α-cristobalite SiO2(101) at a single-silanol coverage of 4.9 groups/nm², etch step (*CH2)Si(CH3)3 + HF(g) → *CH3 + SiF(CH3)3(g) (HF breaking the last Si-C back bond), lateral cell size: 1.63 nm² by transition-state theory on HSE06-D3(BJ)//r2SCAN+rVV10 with a ωB97M-V cluster correction (remark: r2SCAN+rVV10 missed its lab check on barriers) -> log10 of the forward rate per vacant site (s⁻¹) from the gas at a reactant partial pressure of 1 Torr and 25 °C -13.1, log10 of the forward rate per vacant site (s⁻¹) from the gas at a reactant partial pressure of 1 Torr and 250 °C -6.7, log10 of the forward rate per vacant site (s⁻¹) from the gas at a reactant partial pressure of 1 Torr and 600 °C -3.2, log base 10 of the per-second reaction rate constant of the adsorbed species at 25 °C -12.2, log base 10 of the per-second reaction rate constant of the adsorbed species at 250 °C -1.6, log base 10 of the per-second reaction rate constant of the adsorbed species at 600 °C 4.0
Ge(001)-(2×1):H surface, apart from the reacting sites, reaction Si2Cl6(g) → SiCl3* + SiCl3* (dissociative adsorption) at the two atoms of one dimer (bare Ge and bare Ge), 2.56 nm² simulation cell by transition-state theory on rev-vdW-DF2//r2SCAN+rVV10 (remark: r2SCAN+rVV10 missed its lab check on barriers; a higher saddle may lie on the way; a lower path may exist; other bonds change too) -> log10 of the rate in s⁻¹ per unoccupied site for gas-phase reactant at 1 Torr crossing the barrier at 300 °C -3.8, log10 of the rate in s⁻¹ per unoccupied site for gas-phase reactant at 1 Torr crossing the barrier at 400 °C -3.2, log10 of the rate in s⁻¹ per unoccupied site for gas-phase reactant at 1 Torr crossing the barrier at 500 °C -2.7